First-principles data

## α-Al2O3 [R-3c], defect pair of C on the O site and C on the O site (C_O–C_O), lowest-energy structure taken separately for each charge
HSE results
remark: the supercell may bias an open shell's anisotropy; it may have changed its form; not checked against measurements
ε(+2/+1) − E_VBM at +2% biaxial (001) strain: 3.529 eV